Si2CGe [P3m1], neutral point defect V_Ge, periodic cell with 36 atoms by PBEsol → electronic DOS in a window of about ±0.4 eV centered on the Fermi energy 0.177 states/eV per atom
rock-salt InSe [Fm-3m] by r²SCAN → cell length a 5.869 Å, density 6.367 g/cc, mean nearest-neighbour distance 2.935 Å, average distance between Se and its 6 nearest neighbours 2.935 Å; vs measured: InSe (rhombohedral, R3m): density = 5.59 g/cm³
(1 0 0) TiBrCl surface [P4/nmm], t_film = 9.2 Å by PET-OMat-S+D3(BJ) (machine-learned potential) → specific surface energy 0.29 J/m^2
HgPSe3 [C2/c], sheet, N = 2 layers by r2SCAN+D3(BJ) → cleavage energy 0.31 J/m^2